First-principles data

formula & space group & case & method & net magnetic moment μ [Bohr magnetons per atom] \\
\hline
TaCo3 & Pm-3m & on the lattice of FeCo3 & DFT-PBEsol & 0.00 \\
Mo2ZrVSe8 & P-3m1 & on the lattice of Hf2ZrVSe8 & rVV10 & 0.12 \\